## reaction RuO4* → RuO3* + O* on Al-terminated RuAl(100) precovered with 2.8 CH3 per nm², lateral cell area: 1.07 nm²
harmonic transition-state theory on RPBE//rev-vdW-DF2 results
remark: the barrier may be too high, as the path starts above the reactants' lowest state; may be too fast, as any rise to the separated fragments isn't counted
log10 of the reactive sticking coefficient at 300 °C, neglecting site blocking by the layer: 0.0

## reaction Ir(EtCp)(cod)* → Ir(cod)* + (EtCp)* on Ir(111) precovered with 3.7 NH per nm², 1.61 nm² cell, cod: 1,5-cyclooctadiene
harmonic transition-state theory on optB88-vdW//rev-vdW-DF2 results
remark: the same calculation in rev-vdW-DF2 missed its lab check on clean surfaces' barriers; the search may have missed a lower arrangement of the layer; any barrier to entering the layer is left out; the saddle is mainly another motion than the bond's breaking; may be too fast, as any rise to the separated fragments isn't counted
log10 of the reactive sticking coefficient at 300 °C, neglecting site blocking by the layer: -5.1

## MoCl5(a) → MoCl4(a) + Cl(a) on Si-terminated Mo3Si(110) predosed to a coverage of 5.2 I atoms/nm², lateral cell area: 1.35 nm²
harmonic transition-state theory on optB88-vdW//rev-vdW-DF2 results
remark: the same calculation in rev-vdW-DF2 missed its lab check on clean surfaces' barriers; any barrier to entering the layer is left out; may be too fast, as any rise to the separated fragments isn't counted
log10 of the reactive sticking coefficient at 300 °C, neglecting site blocking by the layer: 0.0

## the reaction Si3H8* → SiH3SiH2SiH2* + H* on Si-terminated TiSi(210) (axes b < c < a)
harmonic transition-state theory on r2SCAN+rVV10//rev-vdW-DF2 results
remark: the same calculation in rev-vdW-DF2 missed its lab check on barriers; it probably has a faster way to split
common logarithm of the reaction probability per molecule striking the surface from the gas at 300 °C: 0.0

## the reaction Ru(EtCp)(dmpd)* → Ru(CH3C(CH)CHC(CH2)CH3)(EtCp)* + H* on Ru(0001) precovered with 7.5 O per nm², 1.59 nm² cell, dmpd: 2,4-dimethylpentadienyl
harmonic transition-state theory on r2SCAN+rVV10//rev-vdW-DF2 results
remark: the same calculation in rev-vdW-DF2 missed its lab check on clean surfaces' barriers; any barrier to entering the layer is left out; may be too fast, as any rise to the separated fragments isn't counted
log10 of the reactive sticking coefficient at 300 °C, neglecting site blocking by the layer: 0.0

## reaction Mo(C6H6)2* → Mo(cyclo[CCHCHCHCHCH])(C6H6)* + H* on Mo(110) precovered with 4.6 O per nm², lateral cell area: 1.75 nm²
harmonic transition-state theory on RPBE//rev-vdW-DF2 results
remark: any barrier to entering the layer is left out; may be too fast, as any rise to the separated fragments isn't counted
log10 of the reactive sticking coefficient at 300 °C, neglecting site blocking by the layer: -9.1

## SiFI3* → SiI3* + F* step on the Si-terminated PtSi(011) slab (axes b < a < c)
harmonic transition-state theory on optB88-vdW//rev-vdW-DF2 results
remark: the same calculation in rev-vdW-DF2 missed its lab check on barriers; the path may rise further; only an estimate, as no saddle converged; further bonds break past the saddle
common logarithm of the reaction probability per molecule striking the surface from the gas at 300 °C: -0.2

## reaction Ni(iPr-amd)2* → Ni(CH3CH(CH3)NC(CH2)NCH(CH3)CH3)(iPr-amd)* + H* on Ni/Si-terminated NiSi(111) precovered with 2.6 Si per nm², 1.54 nm² cell, iPr-amd: N,N'-diisopropylacetamidinate
harmonic transition-state theory on optB88-vdW//rev-vdW-DF2 results
remark: the same calculation in rev-vdW-DF2 missed its lab check on clean surfaces' barriers; may be too fast, as any rise to the separated fragments isn't counted
common logarithm of the reaction probability per molecule striking the surface from the gas at 300 °C: 0.0

## AlH(CH3)2(ads) → Al(CH3)2(ads) + H(ads) on θ-CuAl2(001) (Al termination, Cu precoverage 21.9 nm⁻²), lateral cell area: 1.46 nm²
harmonic transition-state theory on r2SCAN+rVV10//rev-vdW-DF2 results
remark: the same calculation in rev-vdW-DF2 missed its lab check on clean surfaces' barriers; the layer has a lower arrangement that the search missed; the barrier may be too high, as the path starts above the reactants' lowest state; the surface itself rearranges; counts from the reactant's rearranged layer; the layer is metastable
common logarithm of the reaction probability per molecule striking the surface from the gas at 300 °C: 0.0

## HCN(ads) → CH(ads) + N(ads) on Rh(111) at a CN precoverage of 2.0 nm⁻², lateral cell area: 1.01 nm²
harmonic transition-state theory on RPBE//rev-vdW-DF2 results
remark: any barrier to entering the layer is left out
log10 of the reactive sticking coefficient at 300 °C, neglecting site blocking by the layer: -5.4

## dissociation of adsorbed SiH3Cl into adsorbed SiH3 and Cl on O-covered, Si-terminated tetragonal MoSi2(112) (12.1 O nm⁻²), lateral cell area: 1.24 nm²
harmonic transition-state theory on r2SCAN+rVV10//rev-vdW-DF2 results
remark: the same calculation in rev-vdW-DF2 missed its lab check on clean surfaces' barriers; the layer has a lower arrangement that the search missed; the surface itself rearranges; may include a further rebuilding of the surface
log10 of the reactive sticking coefficient at 300 °C, neglecting site blocking by the layer: -10.2

## the reaction SiI3N(C(CH3)(NCH3))(CH3)* → Me-amd* + SiI3* on Si-terminated MnP-type RhSi(011) (axes b < a < c), Me-amd: N,N'-dimethylacetamidinate
harmonic transition-state theory on RPBE//rev-vdW-DF2 results
remark: only an estimate, as no saddle converged; a reactant or product has no intact minimum; further bonds break past the saddle
common logarithm of the reaction probability per molecule striking the surface from the gas at 300 °C: -17.5